Compound, Symmetry, System, Functional, Remark, Result
sublimation 1/2 Ti2(C4H11N)4(NtBu)2Cl4(s) → TiC12Cl2H31N3(g) (C4H11N has SMILES CC(C)(C)N), -, "molecular crystal, space group P21/c, 2 formula units per primitive cell", r2SCAN+rVV10//rev-vdW-DF2, the same calculation in rev-vdW-DF2 missed its lab check on differences between like compounds, sublimation energy excluding zero-point and thermal contributions 187.0 kJ/mol; Δ_subH at 298 K (approximated by static Δ_subE − 2RT) 182.1 kJ/mol
gaseous BrF4, -, name: bromine tetrafluoride, ωB97X-D3(BJ), -, zero-point energy correction 0.226 eV; lowest harmonic vibrational frequency 137 1/cm; highest harmonic frequency ω_max 626 1/cm
Zn in place of one Ru atom 3.0 Å below the Ru(10-10) surface, -, -, RPBE on rescaled rev-vdW-DF2 geometries, the same calculation in rev-vdW-DF2 missed its lab check on pure metals, "ΔE_sub (Zn from Zn(s), Ru to Ru(s)) 0.57 eV; segregation energy ΔE_seg referenced to a like site 4.6 Å beneath the surface (negative values favour this site) 0.10 eV"
AlFI2(a) → AlFI(a) + I(a) on the Al-terminated (110) face of Al3Ta, -, -, r2SCAN+rVV10//rev-vdW-DF2, the same calculation in rev-vdW-DF2 missed its lab check, barrier height from the adsorbed reactant to the transition state 0.56 eV; apparent activation energy relative to the gas-phase reactant -2.29 eV
interstitial O at the Σ3 (112)[1-10] symmetric tilt grain boundary in fluorite CoSi2, -, 0.96 solute atoms per nm², r2SCAN, not checked against measurements, segregation energy from the same sort of site in bulk CoSi2 (negative if bound) at the most stable site -1.28 eV
MoI2_ads on molybdenum (321), -, -, r2SCAN+rVV10//rev-vdW-DF2, "the same calculation in rev-vdW-DF2 missed its lab check; some starts fell apart, so it may be short-lived", "energy of formation from Mo(s), HI(g) and H2(g) -5.41 eV"
MgO, Fm-3m, sodium on the magnesium site, HSE06, -, "distance between Na and its nearest neighbor O in the 0 charge state 2.17 Å; Δr(Na) from the lattice site, q = 0 0.05 Å; distance between Na and its nearest neighbor O in the -1 charge state 2.22 Å; Δr(Na) from the lattice site, q = -1 0.00 Å"
alpha-Al2O3, -, "molybdenum on the aluminum site, in its lowest form at each charge", HSE06, not checked against measurements, V_rel (q = 0) 9.1 Å³